{"compound": "monoclinic Tl2Co3Br8", "space_group": "C2/m, #12", "method": "HSE06", "maximum absolute local magnetic moment on Co (atomic-sphere integration) [Bohr magnetons]": 2.68}
{"compound": "monoclinic Co2Ni8Rh", "space_group": "C2/m, #12", "method": "r2SCAN", "Co–Co nearest-neighbor distance [Å]": 2.44, "first-neighbor distance r(Co–Ni) [Å]": 2.44, "Ni–Ni nearest-neighbor distance [Å]": 2.44, "first-neighbor distance r(Ni–Rh) [Å]": 2.51}